1. BaMgAl$_{3}$ (space group No. 119): hybrid DFT (HSE06) formation energy -0.2 eV per atom
2. Pb$_{3}$Sn$_{3}$SeS$_{5}$ (space group No. 8), +1.5% biaxial strain in the (100) plane: DFT (PBEsol) lowest optical phonon at the zone centre (negative if imaginary) 42.78 cm⁻¹
3. Ir$_{3}$Cu (space group No. 166), on the lattice of Ir3Pt: DFT (PBEsol) mean distance to the nearest neighbour 2.718 Å, mean distance from the Cu site to its 12 nearest neighbours 2.721 Å
4. Cs$_{2}$Na$_{2}$HfTe$_{4}$ (space group No. 21): HISS (remark: without LO-TO splitting) highest zone-center phonon 218 cm⁻¹
5. AlBP$_{2}$ (space group No. 26): PET-OMat-S (machine-learned potential) volume 16 Å³ per atom
6. MgSc$_{3}$N (space group No. 221): WC (remark: doubtful: it includes the strain energy of another functional's geometry) formation energy -1.0 eV per atom
7. Ba$_{4}$Hf$_{3}$SnO$_{12}$ (space group No. 123): DFT (PBEsol) (remark: doubtful: two programs disagree under PBEsol) static dielectric constant 38
8. β-LiAlO$_{2}$: hybrid DFT (HSE06) lowest optical phonon at the zone centre (negative if imaginary) 199.8 cm⁻¹
9. Ti$_{5}$In (space group No. 189), +0.5% biaxial strain in the (0001) plane: hybrid DFT (HSE06) (remark: without LO-TO splitting) highest zone-center phonon 268 cm⁻¹
10. MgPbSe$_{2}$ (space group No. 164): hybrid DFT (HSE06) theoretical smallest direct gap 1.379 eV, hole mass (harmonic mean over directions) 0.274 m_e
11. HfZrHg$_{2}$ (space group No. 99): MACE-MPA-0 (machine-learned potential) volume 22 Å³ per atom
12. Ti$_{3}$Si$_{4}$C$_{7}$ (space group No. 160), -1% biaxial strain in the (10-10) plane: r2SCAN+D3(BJ) volume 11 Å³ per atom